Computed values

| Compound | Space group | Case | Theory | Result |
|---|---|---|---|---|
| BeCdTe2 | #33 | Sb_Te defect | r2SCAN+rVV10, against HSE06's band edges | dopant acceptor level above the valence-band top 0.55 eV; defect's deepest level, from the nearer band edge 0.55 eV |
| CuY2NaO4 | #164 | Ca_Y defect | r2SCAN, against HSE06's band edges | dopant acceptor level above the valence-band top 0.56 eV; defect's deepest level, from the nearer band edge 0.56 eV |
| Zn3Ga4Ge3N10 | P21 | Mg on Ga's site | r2SCAN, against HSE06's band edges | dopant acceptor level above the valence-band top 0.26 eV; defect's deepest level, from the nearer band edge 0.26 eV |
| Mg18GeSe13S6 | #148 | As_Se defect | r2SCAN+rVV10, against HSE06's band edges | dopant acceptor level above the valence-band top 0.86 eV |